Computed values

Within LAK, C$_{5}$GeSi$_{4}$Sn$_{2}$ (space group P3m1) (remark: doubtful: it includes the strain energy of another functional's geometry) is found to have a formation energy of 0.44 eV atom⁻¹. Within r²SCAN, NbO$_{6}$Pb$_{2}$Zr (space group Fm$\bar{3}$m) (remark: doubtful: the cell and its end members may not have kept one structure) is found to have an energy of mixing ΔE$_{mix}$ (reference states: PbNbO$_{3}$ and PbZrO$_{3}$, both in space group Pm$\bar{3}$m) of 14.05 meV per atom. The (11$\bar{2}$0) facet of θ-NTa (space group P$\bar{6}$m2) (8.9 Å film) was studied in PBE, where its E$_{surf}$ equals 3.09 J/m². The (11$\bar{2}$0) facet of FeNi (space group P$\bar{6}$m2) (8.6 Å film) was studied in PBEsol, where its net magnetic moment μ equals 1.69 μB per atom.